Compound & Space group & System & Theory & Remark & Result \\
\hline
diamond cubic silicon & Fd$\bar{3}$m & oxygen-selenium pair ($\mathrm{O_{i}}$–$\mathrm{Se_{Si}}$), energetically preferred configuration in each charge state & HSE06 & - & lowest principal value of the elastic dipole (positive if it expands the crystal) (charge +2, Fermi level at the valence band top) 5.3 eV; middle principal value of the elastic dipole (positive if it expands the crystal) (charge +2, Fermi level at the valence band top) 6.0 eV; highest principal value of the elastic dipole (positive if it expands the crystal) (charge +2, Fermi level at the valence band top) 19.7 eV \\
3C-silicon carbide & - & aluminum-aluminum pair ($\mathrm{Al_{Si}}$–$\mathrm{Al_{Si}}$), energetically preferred configuration in each charge state & HSE06 & the pair may not be bound; not checked against measurements & lowest principal value of the elastic dipole (positive if it expands the crystal) (charge -2, Fermi level at the valence band top) 10.9 eV; middle principal value of the elastic dipole (positive if it expands the crystal) (charge -2, Fermi level at the valence band top) 11.7 eV; highest principal value of the elastic dipole (positive if it expands the crystal) (charge -2, Fermi level at the valence band top) 12.0 eV \\
alpha-Al2O3 & R-3c & Mg on Al's site next to Zn on Al's site, in its lowest form at each charge & HSE06 & the supercell may bias an open shell's anisotropy; not checked against measurements & lowest principal value of the elastic dipole (positive if it expands the crystal) (charge 0) 11.6 eV; middle principal value of the elastic dipole (positive if it expands the crystal) (charge 0) 15.0 eV; highest principal value of the elastic dipole (positive if it expands the crystal) (charge 0) 17.1 eV \\
monoclinic zirconia & - & yttrium-carbon pair ($\mathrm{Y_{Zr}}$–$\mathrm{C_{O}}$), energetically preferred configuration in each charge state & DD-r2SCAN & the supercell may bias an open shell's anisotropy; not checked against measurements & lowest principal value of the elastic dipole (positive if it expands the crystal) (charge +2, Fermi level at the valence band top) -2.5 eV; middle principal value of the elastic dipole (positive if it expands the crystal) (charge +2, Fermi level at the valence band top) 9.3 eV; highest principal value of the elastic dipole (positive if it expands the crystal) (charge +2, Fermi level at the valence band top) 11.4 eV \\
monoclinic HfO2 & P21/c & C on O's site next to Sc on Hf's site, in its lowest form at each charge & HSE06 & the supercell may bias an open shell's anisotropy; not checked against measurements & lowest principal value of the elastic dipole (positive if it expands the crystal) (charge +2, Fermi level at the valence band top) -7.1 eV; middle principal value of the elastic dipole (positive if it expands the crystal) (charge +2, Fermi level at the valence band top) 0.6 eV; highest principal value of the elastic dipole (positive if it expands the crystal) (charge +2, Fermi level at the valence band top) 3.8 eV \\
wurtzite AlN & P63mc & B on Al's site next to Y on Al's site, in its lowest form at each charge & HSE06 & not checked against measurements & lowest principal value of the elastic dipole (positive if it expands the crystal) (charge 0) -0.9 eV; middle principal value of the elastic dipole (positive if it expands the crystal) (charge 0) 4.7 eV; highest principal value of the elastic dipole (positive if it expands the crystal) (charge 0) 20.0 eV \\
rhombohedral lanthanum aluminate & - & antimony substitutional on aluminum, energetically preferred configuration in each charge state & HSE06 & rough, as the host's stress is far from linear; not checked against measurements & lowest principal value of the elastic dipole (positive if it expands the crystal) (charge +2, Fermi level at the valence band top) 13.9 eV; middle principal value of the elastic dipole (positive if it expands the crystal) (charge +2, Fermi level at the valence band top) 15.1 eV; highest principal value of the elastic dipole (positive if it expands the crystal) (charge +2, Fermi level at the valence band top) 15.1 eV \\